bond-breaking step HCHO* → CH2* + oxygen adatom on molybdenum (110) with a preadsorbed N(CH3)2 density of 4.5 nm⁻², 1.12 nm² surface supercell by harmonic transition-state theory on r2SCAN+rVV10//rev-vdW-DF2 (remark: the same calculation in rev-vdW-DF2 missed its lab check on clean surfaces' barriers; the layer rearranges into a higher form than its reference, and a lower one may exist; any barrier to entering the layer is left out) => log10 of the probability of reaction per impinging gas molecule at 300 °C, provided the layer does not block it 0.0
dissociation of adsorbed O2 into 2 adsorbed O on Rh(211) precovered with 1.7 MeCp per nm², 1.78 nm² surface supercell by harmonic transition-state theory on r2SCAN+rVV10//rev-vdW-DF2 (remark: the same calculation in rev-vdW-DF2 missed its lab check on clean surfaces' barriers; the layer has a lower arrangement that the search missed; counts from the reactant's rearranged layer; the top may be too high, as its layer is in a higher form than the reactant's; any barrier to entering the layer is left out; the slab's lower magnetic state isn't used) => log10 of the probability of reaction per impinging gas molecule at 300 °C, provided the layer does not block it 0.0
SiH3N(CH3)2* splitting into N(CH3)2* and SiH3* on the (111) facet of C54-TiSi2, Si-terminated, with 4.4 CH3CH(CH3)O per nm² preadsorbed, 1.36 nm² surface supercell by harmonic transition-state theory on optB88-vdW//rev-vdW-DF2 (remark: the same calculation in rev-vdW-DF2 missed its lab check on clean surfaces' barriers; the layer has a lower arrangement that the search missed; the surface itself rearranges; counts from the reactant's rearranged layer; the top may be too high, as its layer is in a higher form than the reactant's; the search may have missed a lower arrangement of the layer; may be too fast, as any rise to the separated fragments isn't counted) => log10 of the probability of reaction per impinging gas molecule at 300 °C, provided the layer does not block it -29.7
reaction HI* → H* + I* on Ru(0001) precovered with 1.9 chd per nm², 1.59 nm² cell, chd: 1,3-cyclohexadiene by harmonic transition-state theory on RPBE//rev-vdW-DF2 (remark: any barrier to entering the layer is left out; the saddle is mainly another motion than the bond's breaking) => log10 of the probability of reaction per impinging gas molecule at 300 °C, provided the layer does not block it -3.3
HCOOH* dissociation into COOH* + H* on the Ir(111) surface at an acac coverage of 3.1 nm⁻², 1.61 nm² cell, acac: acetylacetonate by harmonic transition-state theory on optB88-vdW//rev-vdW-DF2 (remark: the same calculation in rev-vdW-DF2 missed its lab check on clean surfaces' barriers; the layer has a lower arrangement that the search missed; counts from the reactant's rearranged layer; the top may be too high, as its layer is in a higher form than the reactant's; the search may have missed a lower arrangement of the layer; any barrier to entering the layer is left out) => log10 of the probability of reaction per impinging gas molecule at 300 °C, provided the layer does not block it -5.5
elementary step SiH3Cl* → SiH2Cl* + H* on the Si termination of NbSi2(10-12) at 9.1 nm⁻² Cl precoverage, 1.53 nm² surface supercell by harmonic transition-state theory on RPBE//rev-vdW-DF2 (remark: the layer has a lower arrangement that the search missed; the surface itself rearranges; counts from the reactant's rearranged layer; the top may be too high, as its layer is in a higher form than the reactant's; the search may have missed a lower arrangement of the layer; may include a further rebuilding of the surface; the barrier may be far too high, as the top wasn't joined to the reactant; no saddle, as the path falls straight to the products) => log10 of the probability of reaction per impinging gas molecule at 300 °C, provided the layer does not block it -14.8
Co(CH2CHCH2)(CO)3* → Co(CH2CHCH)(CO)3* + H* elementary reaction on Si-terminated CoSi2 ((111) facet) with an H precoverage of 8.1 per nm², 1.49 nm² surface supercell by harmonic transition-state theory on optB88-vdW//rev-vdW-DF2 (remark: the same calculation in rev-vdW-DF2 missed its lab check on clean surfaces' barriers; the layer has a lower arrangement that the search missed; the barrier may be far too high, as the path may not begin at the reactant's lowest pose; any barrier to entering the layer is left out; may be too fast, as any rise to the separated fragments isn't counted) => log10 of the probability of reaction per impinging gas molecule at 300 °C, provided the layer does not block it -1.7